Calculated properties

transition-state theory on optB88-vdW//r²SCAN+rVV10 gives the reaction Mo(CO)6 → Mo(CO)5* + CO on amorphous SiO2 with 4.1 OH/nm² (supercell area 1.45 nm², p_gas = 10 Pa) (remark: r2SCAN+rVV10 missed its lab check on sticking probabilities; one patch of a glass that a learned potential made; the slab has a lower form) a Arrhenius activation energy of the reaction from the adsorbed state (250 °C) of 1.08 eV, a log10 of the rate constant of the reaction from the adsorbed state in s⁻¹ (250 °C) of 2.9, a log10 of the reverse rate constant in s⁻¹ (250 °C) of 9.4 and a log10 of the reaction probability per collision (250 °C) of -6.6.